At the r2SCAN level, Co2FeSi [Fm-3m] (uniaxially strained by -2.4% along [001]) shows a magnetization M of 1.5 μB/atom. In the lab, unstrained Co2FeSi (full Heusler, Fm-3m) shows a saturation moment per atom of 1.48 μB.